Simulation summary

one-shot HSE06 on r2SCAN+rVV10 orbitals and geometries run on freestanding (001)-oriented antipolar Pbca HfO2 thin film with a thickness of 6 cation layers, indexed to lattice parameters 10.0, 5.2 and 5.0 Å, clean slab, each 52 Å² surface cell containing 1 O vacancy and 2 Al on outermost-layer Hf sites (remark: not checked against measurements) finished: dissolution energy of α-Al₂O₃ in the host, with monoclinic HfO2 expelled = 0.119 eV per Al